## TiSi2GeO8 [P-1]
GLLB-SC results
hole effective mass (harmonic mean over directions): 1.621 m_0

## CdZnTe2 [Cm], -3% biaxial strain in the (001) plane
optB88-vdW results
hole effective mass (harmonic mean over directions): 0.206 m_0

## Al3SbAs2 [P3m1]
GGA-PBEsol results
hole effective mass (harmonic mean over directions): 0.225 m_0
GH: 34.81 GPa
Hill-averaged Young's modulus: 88.44 GPa
stiffness matrix element C11: 116.4 GPa
stiffness matrix element C12: 40.15 GPa

## KCuAgI3 [Pmm2]
GGA-PBEsol results
hole effective mass (harmonic mean over directions): 0.707 m_0
GH: 7.48 GPa
Hill-averaged Young's modulus: 20.46 GPa

## Cd3ZnSe2Te2 [Cm]
GLLB-SC results
hole effective mass (harmonic mean over directions): 0.210 m_0

## Pb2ZrSnO6 [I4mm]
LDA results
hole effective mass (harmonic mean over directions): 0.642 m_0

## NaNbO2S [P4/mmm], 10 GPa
SCAN results
remark: doubtful
hole effective mass (harmonic mean over directions): 0.318 m_0

## Na2PdC2 [P-3m1], 5 GPa
r²SCAN results
hole effective mass (harmonic mean over directions): 1.649 m_0

## GeSi2 [Imma], 4.5 GPa
GGA-PBEsol results
hole effective mass (harmonic mean over directions): 0.190 m_0

## SnSSe [C2/m], ε_[010] = -0.5%, uniaxial
r2SCAN+rVV10 results
remark: doubtful: the k-points may have missed a band edge, or a crossing of bands
hole effective mass (harmonic mean over directions): 0.689 m_0

## CO2 [P6_222], 6 GPa
r²SCAN results
remark: doubtful
hole effective mass (harmonic mean over directions): 1.646 m_0

## Ag2TeO3 [C2/m], -3% uniaxial strain along [100]
r2SCAN+D4 results
remark: doubtful
hole effective mass (harmonic mean over directions): 1.099 m_0